First-principles data

formula & symmetry & case & functional & result \\
\hline
TaTiSi2 & Cmmm & - & WC & average DOS within approximately ±0.2 eV of the Fermi level 0.544 states/eV per atom; average band velocity magnitude at E_F 4.417 10⁵ m/s \\
Co3Ni2Si10 & Immm & +2% biaxial strain in the (001) plane & DFT-LDA & calculated energy band gap 0.00 eV \\